Simulation summary

With r²SCAN0, we obtain for K2ZnF4 [I4/mmm] a net spin moment of 0.00 μ_B/atom.

Calculations on monoclinic Mn3 N5 P1 V1 [P2_1, #4] with DFT (r2SCAN) yield a net spin moment of 0.00 μ_B/atom.

Calculations on tetragonal Ba1 Li2 Se4 Si1 [I-42m, #121] with r²SCAN+rVV10 yield a net spin moment of 0.00 μ_B/atom.

With r²SCAN+rVV10, we obtain for hexagonal C6 Na1 [P6/mmm, #191] a net spin moment of 0.00 μ_B/atom.